DFT results

vdW-DF2 run on SiH2I2 adsorbed on bare Ta(110), coverage 0.81 per nm², reacted: split into SiH (on Ta), H (on Ta) and 2 × I (on Ta), 1 Si-H and 2 I-Si bonds opened finished: shortest bond from adsorbate Si to surface Ta = 2.55 Å